Computed values

## Zn on Si's site near the interface of amorphous SiO2 on amorphous InGaZnO4, 1.1 Å into the amorphous SiO2 from interface 1, at a site bonded to 4 O
HSE06 results
remark: one site in one model; a metastable level; includes a wider rearrangement of the stack; involves a charge at which the stack's own anions bond to each other; not converged with the cell's size; this method missed its lab check
(0/-1) charge transition level above the a-InGaZnO₄ VBM: 1.35 eV
trap level (0/-1) below E_C of a-InGaZnO₄: 1.27 eV
(0/-1) charge transition level above the a-SiO₂ VBM: 1.80 eV
trap level (0/-1) below E_C of a-SiO₂: 5.67 eV